First-principles data

Compound, Space group, System, Theory, Remark, Result, experimental value
CoNi3SiV3, "Pm, monoclinic", -, GGA-PBEsol, -, average distance from the V site to its first coordination shell 2.488 Å, -
Ag3Ca, "I4/mmm, tetragonal", -, SCAN, -, DOS within ~0.2 eV of EF 0.396 states/eV per atom; average band velocity magnitude at EF 8.273 10⁵ m/s, -
AlGaP2, "R3m, rhombohedral", "-2.25% biaxial strain in the (11-20) plane, other dimensions held", GGA-PBEsol, -, mean nearest-neighbour distance 2.321 Å; minimum first-shell coordination distance d_min of Ga 2.320 Å; distance from Ga to its farthest first-shell neighbor 2.333 Å, -
MgIn, P4/mmm, +1% biaxial strain in the (110) plane, GGA-PBE, without LO-TO splitting, maximum zone-center phonon frequency (no LO-TO splitting) 182 cm^-1, -
As6Cd2Ni3Si3, "I-43m, cubic", -, GGA-PBE, -, lattice parameter along the a axis 10.18 Å, -
CuCl2, Fm-3m, -, LDA, -, formation energy -0.30 eV atom⁻¹, CuCl2 (crII): formation enthalpy -0.75314 eV/atom (298.15 K)
Cr3Hf2N6Zr, "Amm2, orthorhombic", -, WC, -, DOS within ~0.4 eV of EF 0.312 states/eV per atom; spin polarization near EF 6.46 %; largest atomic spin magnetic moment 2.658 μB, -
Mn4CoVO8, P-1, -, PBE+U, -, formation energy -2.04 eV atom⁻¹, -